compound & space group & method & result & experiment \\
\hline
U2Ba2O7 & #227 & r2SCAN & density 7.54 g/cm³; energy above competing phases 63 meV/atom; cohesive energy 6.65 eV/atom & - \\
SnMnFe2 & #123 & r2SCAN & density 8.19 g/cm³; energy above competing phases 101 meV/atom; cohesive energy 3.88 eV/atom; states at Fermi level 0.85 per eV per atom & - \\
Rb2Ga7Te & Cmce & r2SCAN+rVV10 & density 4.66 g/cm³; energy above competing phases 22 meV/atom; cohesive energy 2.88 eV/atom; states at Fermi level 0.19 per eV per atom & - \\
Hf2Sc6N7 & #225 & r2SCAN & density 6.58 g/cm³; energy above competing phases 29 meV/atom; cohesive energy 6.72 eV/atom; states at Fermi level 0.25 per eV per atom & - \\
InYS2 & #194 & r2SCAN+rVV10 & density 4.41 g/cm³; energy above competing phases 64 meV/atom; cohesive energy 4.92 eV/atom & - \\
Fe4SiSb2 & #140 & r2SCAN & density 7.66 g/cm³; energy above competing phases 221 meV/atom; cohesive energy 3.97 eV/atom; states at Fermi level 0.48 per eV per atom & - \\
Rh2Be3I12 & #177 & r2SCAN & density 3.16 g/cm³; energy above competing phases 56 meV/atom; cohesive energy 2.67 eV/atom & - \\
CuPN2 & #122 & r2SCAN+rVV10 & density 5.35 g/cm³; energy above competing phases -14 meV/atom; cohesive energy 4.64 eV/atom & - \\
IrRu4Si5 & #166 & r2SCAN & density 9.75 g/cm³; energy above competing phases 108 meV/atom; cohesive energy 6.13 eV/atom; states at Fermi level 0.49 per eV per atom & - \\
BaGe4O9 & #150 & r2SCAN & density 5.10 g/cm³; energy above competing phases -35 meV/atom; cohesive energy 5.18 eV/atom & BaGe4O9 (hexagonal): density 5.09 g/cm³ \\
Al2IrY & #63 & r2SCAN & density 7.30 g/cm³; energy above competing phases 37 meV/atom; cohesive energy 5.54 eV/atom; states at Fermi level 0.59 per eV per atom & - \\
Na18LiMg17RhBi17 & Pm & r2SCAN+rVV10 & density 4.95 g/cm³; energy above competing phases 52 meV/atom; cohesive energy 2.36 eV/atom; states at Fermi level 0.19 per eV per atom & - \\
Hg2AgBa2RbSe2S2F2 & #12 & r2SCAN & density 5.89 g/cm³; energy above competing phases 36 meV/atom; cohesive energy 3.52 eV/atom & - \\
moganite (SiO2) & - & r2SCAN & density 2.63 g/cm³; energy above competing phases -388 meV/atom; cohesive energy 6.47 eV/atom & SiO2 (amorphous, fused quartz glass): density 2.2 g/cm³ (293 K); SiO2 (phase not stated): cohesive energy 6.43 eV per atom (heats of formation) \\
BiBO3 & #148 & r2SCAN & density 4.76 g/cm³; energy above competing phases 151 meV/atom; cohesive energy 5.23 eV/atom & - \\
NbY3O7 & #166 & r2SCAN & density 5.46 g/cm³; cohesive energy 7.01 eV/atom & - \\
GaMoTaB2 & #59 & r2SCAN & density 10.67 g/cm³; cohesive energy 6.31 eV/atom; states at Fermi level 0.209 per eV per atom & - \\
NiCo2Ti & #123 & r2SCAN & density 8.06 g/cm³; energy above competing phases 20 meV/atom; cohesive energy 4.97 eV/atom; states at Fermi level 0.53 per eV per atom & - \\
Sc2Ge2S5 & P-3m1 & r2SCAN+rVV10 & density 3.54 g/cm³; energy above competing phases 120 meV/atom; cohesive energy 4.79 eV/atom & - \\
TiO2 & #60 & r2SCAN & density 4.26 g/cm³; energy above competing phases 16 meV/atom; cohesive energy 6.77 eV/atom & TiO2 (phase not stated): cohesive energy 435 kcal/mol; TiO2 (rutile, P42/mnm): density 4.2 g/cm³ \\
BaCN2 & I4/mcm & r2SCAN+rVV10 & density 4.59 g/cm³; energy above competing phases -424 meV/atom; cohesive energy 5.87 eV/atom & BaCN2 (orthorhombic, Pn21a or Pnma): density 3.11 g/cm³ (single crystal, X-ray density, X-ray diffraction) \\
K2Ca9Ni6Ru18P24 & C222 & r2SCAN & density 5.57 g/cm³; energy above competing phases 68 meV/atom; cohesive energy 4.98 eV/atom; states at Fermi level 0.40 per eV per atom & - \\
Zn2Ge3O8 & #15 & r2SCAN & density 5.70 g/cm³; energy above competing phases 50 meV/atom; cohesive energy 4.60 eV/atom & Zn2Ge3O8 (ordered spinel, P4332): density 5.72 g/cm³ (X-ray density) \\
AlHf4NaSb2N2 & #194 & r2SCAN+rVV10 & density 9.68 g/cm³; energy above competing phases 182 meV/atom; cohesive energy 5.66 eV/atom; states at Fermi level 0.36 per eV per atom & - \\
Ni4Ga3Ge4 & R-3m & LDA & density 7.94 g/cm³; energy above competing phases 15 meV/atom; states at Fermi level 0.35 per eV per atom & - \\
cadmoindite (In2CdS4) & - & r2SCAN+rVV10 & density 4.86 g/cm³; energy above competing phases -43 meV/atom; cohesive energy 3.52 eV/atom & density 5 g/cm³ \\
NiTa4Si & #124 & r2SCAN & density 14.23 g/cm³; cohesive energy 7.30 eV/atom; states at Fermi level 0.692 per eV per atom & - \\
ordered Ga0.5Al0.5Te & #36 & r2SCAN+rVV10 & density 4.69 g/cm³; energy above competing phases -4 meV/atom; cohesive energy 3.39 eV/atom & - \\
SnIn4Mg2Na8GeTeSe4S11 & #1 & r2SCAN & density 4.01 g/cm³; energy above competing phases 63 meV/atom; cohesive energy 3.34 eV/atom & - \\
Al2GaIr4RbGe & #107 & r2SCAN+rVV10 & density 11.13 g/cm³; energy above competing phases 153 meV/atom; cohesive energy 5.59 eV/atom; states at Fermi level 0.37 per eV per atom & - \\
BiMg7AlTe7 & R3m & r2SCAN+rVV10 & density 4.06 g/cm³; energy above competing phases 57 meV/atom; cohesive energy 3.13 eV/atom & - \\
Gd8K8O13N3H3 & #166 & r2SCAN & density 5.50 g/cm³; energy above competing phases 34 meV/atom; cohesive energy 5.14 eV/atom & - \\